Hf<sub>4</sub>O (space group Fdd2)
functional: r2SCAN
volume per atom: 18.3 A^3/atom

SnPd<sub>2</sub>Sr<sub>2</sub> (space group Fdd2), recoil-free γ-ray resonance absorption by tin-119
functional: r2SCAN
Sn isomer shift relative to CaSnO<sub>3</sub> or SnO<sub>2</sub>: 1.67 mm/s
tin quadrupole splitting Δ: 0.33 mm/s
V<sub>zz</sub>(Sn): -3.70 ×10²¹ V/m²
Sn-site field-gradient asymmetry parameter: 0.73

CoCaSrN<sub>2</sub> (space group C2/m)
functional: r2SCAN
conduction-band density-of-states effective mass: 1.7 m_e
effective conduction band density of states (300 K): 5.7e+19 cm⁻³
CB1–CB2 separation within the CBM spin channel: 0.39 eV
m<sub>h</sub>*: 4.0 m_e
m<sub>dh</sub>*: 7.9 m_e
N<sub>v</sub> at 300 K: 5.6e+20 cm⁻³

B1 PbS
functional: r²SCAN+rVV10 shifted to the HSE06 gap
refractive index in the long-wavelength limit: 3.71
clamped-ion dielectric permittivity ε(∞): 13.7
refractive index at a wavelength of 589 nm: 4.49
E<sub>onset</sub> (direct absorption, α = 1/μm): 0.94 eV
theoretical energy difference ΔE (absorption onset minus band gap): 0.14 eV
E<sub>onset</sub> (direct absorption, α = 10/μm): 1.99 eV
measured: refractive index = 4.17 (long-wavelength limit, n infinity), electronic permittivity = 17.2 (cubic)

Al<sub>2</sub>CuCa<sub>2</sub> (space group Immm)
functional: r2SCAN
spectral width of the hyperbolic regime: 0.00 eV
⟨ε<sub>2</sub>^inter⟩ (800–2500 nm): 31

Ag<sub>2</sub>GdSi<sub>2</sub> (space group I4/mmm)
functional: r2SCAN
absorptive part of the interband relative permittivity at 0.5 eV: 15
absorptive part of the interband relative permittivity at 0.75 eV: 41
absorptive part of the interband relative permittivity at 1 eV: 33
absorptive part of the interband relative permittivity at 1.25 eV: 19
absorptive part of the interband relative permittivity at 1.5 eV: 17
absorptive part of the interband relative permittivity at 2 eV: 17

SnPd<sub>12</sub>La<sub>4</sub> (space group Im-3m)
functional: r2SCAN
lightness in the CIE L*a*b* color space: 74
CIELAB a*: 0.00
CIELAB b*: -3
metric chroma C*<sub>ab</sub>: 3

Ga<sub>3</sub>Pt<sub>4</sub>Ca<sub>2</sub>Sb (space group P-4m2)
functional: r2SCAN
real part of the dielectric function at 633 nm: -12
imaginary relative permittivity (2nk) at 633 nm: 16

FeCuBaF<sub>7</sub> (space group C2)
functional: r²SCAN+U
electron band mass: 36.00 m_e

AgAs<sub>2</sub> (space group P2<sub>1</sub>/c)
functional: r2SCAN
avg. Bader vol. (Ag): 22.4 Å3
avg. Bader vol. (As): 23.1 Å3

Ni<sub>2</sub>CaO<sub>4</sub> (space group P2/c)
functional: r²SCAN+U
conduction-band density-of-states effective mass: 2.1 m_e
effective conduction band density of states (300 K): 7.6e+19 cm⁻³
CB1–CB2 separation within the CBM spin channel: 0.06 eV
exchange splitting between the conduction band minima of the two spin channels: 0.26 eV
m<sub>h</sub>*: 5.3 m_e
m<sub>dh</sub>*: 5.1 m_e

YRuSi3 (space group I4mm)
functional: r2SCAN
lightness in the CIE L*a*b* color space: 79
CIELAB a*: 0.00
CIELAB b*: 1
metric chroma C*<sub>ab</sub>: 1